DFT results

Task: estimate the transition-state theory on r2SCAN+rVV10 result for the reaction SiCl2(g) + H* → SiHCl2* (insertion in a surface bond) at a surface Si atom on H-covered Si(001)-2×1, strained by +3.0% in its plane (2.51 nm² cell) (remark: not checked against measurements).
Answer: log10 k (s⁻¹) for barrier crossing from the adsorbed state, 800 °C 9.5 and log10 k (s⁻¹) for barrier crossing from the adsorbed state, 1000 °C 9.9